Al3InGa4As8 in R3m | MACE-MPA-0 (machine-learned potential) | formation energy: -0.4 eV per atom
ScInN2 in P4/mmm, (110) surface, 4.6 Å film | GGA-PBEsol | surface energy: 1.0 J/m²
(11-20) LiSbTe2 surface in R-3m, 8.5 Å film | HSE | electron affinity: 3.9 eV
Sn4S3Se3Te2 in Pm | HSE | computed band gap: 0.0 eV